Simulation summary

We ran r2SCAN+rVV10 with HSE06 band edges on sulfur substituting for antimony (S_{Sb}) in zinc-blende InSb [No. 216] (at the chemical-potential limit giving the lowest formation energy, Δμ(S) = -1.04 eV, Δμ(Sb) = -0.03 eV (elemental references)) (remark: an unsure finite-size correction; not checked against measurements) and found that its formation energy with Fermi level at valence band top (charge +1) is 0.23 eV and its formation energy with Fermi level in mid gap is 0.41 eV.